fluorinated monoclinic HfO2(-111) surface with 18.3 F atoms per nm², recoil ejection of HfF from the surface, HfF (bridging ligands included) given a 22.25 eV kick normal to and out of the surface, 4 Hf-O, 3 Hf-F and 1 F-Hf bonds to the surface, Hf lying 2.72 Å below the top atom, 1.31 nm² lateral cell, 0 K, one MD run, desorbing fragment = kicked atoms with retained ligands, minus any that broke loose by r²SCAN molecular dynamics (remark: may be off, as the trajectory didn't conserve energy well) → force pulling the departing fragment back at t = 247.39 fs 4.88 eV/Å, force pulling the departing fragment back at t = 285.38 fs 1.11 eV/Å, force pulling the departing fragment back at t = 327 fs 0.57 eV/Å, force pulling the departing fragment back at t = 367.49 fs 3.42 eV/Å
H-passivated Si(111) (one H per top-layer Si) after substitution of I for H at 7.8 nm⁻², recoil ejection of SiI from the surface, kick along the outward normal to the group SiI as a whole, which has 3 Si-Si bonds to the surface and whose Si lies 2.45 Å below the highest atom, 1.15 nm² cell at 0 K, one trajectory after a recoil of 29.07 eV, the departing fragment being the kicked atoms with any ligands that hung on them, less any that have broken away by r²SCAN molecular dynamics → force pulling the departing fragment back at t = 8.79 fs 2.89 eV/Å, force pulling the departing fragment back at t = 17.8 fs 3.99 eV/Å, force pulling the departing fragment back at t = 26.89 fs 2.79 eV/Å, force pulling the departing fragment back at t = 36.05 fs 1.95 eV/Å, force pulling the departing fragment back at t = 45.33 fs 1.45 eV/Å, force pulling the departing fragment back at t = 54.75 fs 1.39 eV/Å